First-principles data

CaCl2-type PtO2
functional: DFT-PBE
energy relative to the rutile phase: -38.89 meV per atom

SnSi4Ge11 (Pm), +2% biaxial strain in the (010) plane
functional: DFT-r2SCAN
volume: 23.5 Å³ per atom

K4Li2AsP (Amm2)
functional: PBE+D4
calculated E_g^dir: 0.989 eV

cubic SrCoO3, -0.8% biaxial strain in the (001) plane
functional: DFT-HSE06
max. atomic spin moment m_s: 2.046 μB
measured: unstrained SrCoO3 (cubic perovskite, Pm-3m): ordered moment = 2.1 μB (polycrystal, for Co, electrochemical synthesis)

Ga5AlN2P4 (Cm), -2% uniaxial strain along [010]
functional: MACE-MPA-0 (machine-learned potential)
energy relative to the unstrained structure: 2.314 meV per atom
σ_uniaxial (tensile > 0): -2.088 GPa

InSe, sheet
functional: PBE+D4
E_vac − E_CBM: 4.35 eV

Sc2AlBiO6 (R3)
functional: DFT (LDA)
volume: 11.2 Å³ per atom

K2PbAs2 (Ibam)
functional: DFT-r2SCAN
remark: without LO-TO splitting
top zone-centre optical mode: 195 cm^-1